Q: What does r2SCAN+SOC give for BaAu2Sn (P63/mmc)?
A: The D(E) averaged from about 0.4 eV below to about 0.4 eV above EF is 0.463 states/eV per atom.

Q: What does PBEsol give for a neutral Zn-site vacancy (V_Zn) in monoclinic BaSr₂Zn (C2/m) (32-site supercell)?
A: The D(E) averaged from about 0.4 eV below to about 0.4 eV above EF is 1.054 states/eV per atom.

Task: estimate the HSE12s result for monoclinic BaCaAg₂Zn₂ (C2/m).
Answer: D(E) averaged from about 0.4 eV below to about 0.4 eV above EF 0.568 states/eV per atom

Q: What does r2SCAN give for orthorhombic YPt₅AlGa (Fmm2)?
A: The D(E) averaged from about 0.4 eV below to about 0.4 eV above EF is 0.232 states/eV per atom and the formation energy referenced to the I4/mmm phases of YPt₅Al₂ and YPt₅Ga₂ is 1.109 meV/atom.

Q: What does HSE06 give for Zn on the Au site (Zn_Au) in A15 Ta₃Au (sublattice concentration 1/8)?
A: The D(E) averaged from about 0.4 eV below to about 0.4 eV above EF is 0.794 states/eV per atom.

Task: estimate the optPBE-vdW result for rhombohedral Sc₂Ru₃Co (R-3m).
Answer: D(E) averaged from about 0.4 eV below to about 0.4 eV above EF 1.086 states/eV per atom, spin polarisation near the Fermi level -14.91 % and largest atomic spin magnetic moment 0.631 Bohr magnetons

Q: What does PBEsol give for Te on the Se site (Te_Se) (next to 4 Sr and 2 Y) in tetragonal Sr₄YSe₅ (I4/m) (sublattice concentration 1/15)?
A: The D(E) averaged from about 0.4 eV below to about 0.4 eV above EF is 0.256 states/eV per atom.

Task: estimate the r2SCAN+rVV10+SOC result for a neutral Ga-site vacancy (V_Ga) (site 4 of 5) in tetragonal Ba₂InGa₇ (P-4m2) (30-site supercell).
Answer: D(E) averaged from about 0.4 eV below to about 0.4 eV above EF 0.304 states/eV per atom